Simulation summary

Pd3Se2 (space group Cmcm)
functional: r2SCAN
interband contribution to ε2 at 3 eV: 8.7
interband contribution to ε2 at 5 eV: 5.4

Ag3CuY4 (space group P4/mmm)
functional: r2SCAN
interband contribution to ε2 at 0.5 eV: 56
interband contribution to ε2 at 0.75 eV: 52
interband contribution to ε2 at 1 eV: 26
interband contribution to ε2 at 1.25 eV: 11
interband contribution to ε2 at 1.5 eV: 6.7
interband contribution to ε2 at 2 eV: 5.9

CoRhSc2 (space group P4/mmm)
functional: r2SCAN
interband contribution to ε2 at 0.5 eV: 54
interband contribution to ε2 at 0.75 eV: 45
interband contribution to ε2 at 1 eV: 35
interband contribution to ε2 at 1.25 eV: 20
interband contribution to ε2 at 1.5 eV: 15
interband contribution to ε2 at 2 eV: 12

PdRhZn2 (space group P4/mmm)
functional: r2SCAN
interband contribution to ε2 at 3 eV: 11
interband contribution to ε2 at 5 eV: 5.0

CrInMn2N (space group P4/mmm)
functional: r2SCAN
interband contribution to ε2 at 3 eV: 12
interband contribution to ε2 at 5 eV: 8.7

Ba2SnGe (space group P21/m)
functional: r2SCAN
interband contribution to ε2 at 3 eV: 14
interband contribution to ε2 at 5 eV: 5.5

BaGaSn (space group P3m1)
functional: r2SCAN
interband contribution to ε2 at 0.5 eV: 4.0
interband contribution to ε2 at 0.75 eV: 7.5
interband contribution to ε2 at 1 eV: 8.1
interband contribution to ε2 at 1.25 eV: 8.3
interband contribution to ε2 at 1.5 eV: 15
interband contribution to ε2 at 2 eV: 17

CuGa5Mg (space group P4/mmm)
functional: r2SCAN
interband contribution to ε2 at 0.5 eV: 133
interband contribution to ε2 at 0.75 eV: 84
interband contribution to ε2 at 1 eV: 51
interband contribution to ε2 at 1.25 eV: 39
interband contribution to ε2 at 1.5 eV: 33
interband contribution to ε2 at 2 eV: 26